Calculated properties

r2SCAN+rVV10 gives the ligand transfer F* + SnCl4 → Cl* + SnFCl3, which hands Cl to a top Al atom (originally bonded to 3 O and 3 F) on fluorinated α-Al₂O₃(0001) with 15.3 F/nm² (surface unit cell of 1.37 nm²) (remark: this method missed its lab check on barriers; a lower path may exist; a surface atom is also pulled from its site; the product has a lower form) an overall barrier (largest rise from any state to a later one, desorption included) of 3.55 eV.